formula & symmetry & method & remark & alloy formation enthalpy from the I41/amd parent compounds YBiO$_4$ and YTaO$_4$ [meV atom⁻¹] \\
\hline
Y$_2$TaBiO$_8$ (yttrium tantalum bismuth oxide) & I$\bar{4}$m2, #119 & r2SCAN+rVV10 & doubtful: it includes the strain energy of another functional's geometry & 9.377 \\